{"compound": "CuInGe2P4", "space_group": "Pmn21", "method": "r2SCAN+rVV10", "theoretical smallest direct gap [eV]": 0.15}
{"compound": "Ag5S3", "space_group": "P21", "method": "r2SCAN+rVV10", "theoretical smallest direct gap [eV]": 1.35}
{"compound": "Cu2Hg2SnSe5", "space_group": "P1", "method": "r2SCAN+rVV10", "theoretical smallest direct gap [eV]": 0.36}
{"compound": "CaMgO2", "space_group": "Cmc21", "method": "r²SCAN", "theoretical smallest direct gap [eV]": 4.17}
{"compound": "ZrTi2O5", "space_group": "C2/m", "method": "r2SCAN+U", "theoretical smallest direct gap [eV]": 1.01}
{"compound": "MgTiO2", "space_group": "P63/mmc", "method": "r2SCAN+U", "theoretical smallest direct gap [eV]": 1.64}
{"compound": "B2O2S", "space_group": "P1", "method": "r2SCAN+rVV10", "theoretical smallest direct gap [eV]": 4.33}
{"compound": "NaInSnO4", "space_group": "Pnma", "method": "HSE06", "theoretical smallest direct gap [eV]": 2.83, "crystal density [g/cm³]": 6.12}
{"compound": "beryllium silicon nitride", "space_group": "P3m1", "method": "HSE06", "theoretical smallest direct gap [eV]": 7.21}
{"compound": "Rb2CuPd2S4", "space_group": "Fmmm", "method": "HSE06", "theoretical smallest direct gap [eV]": 1.47}
{"compound": "Na4NbO5", "space_group": "C2/c", "method": "HSE06", "theoretical smallest direct gap [eV]": 1.95}
{"compound": "LiScCrAs2", "space_group": "Pnma", "method": "r2SCAN+rVV10", "theoretical smallest direct gap [eV]": 0.31}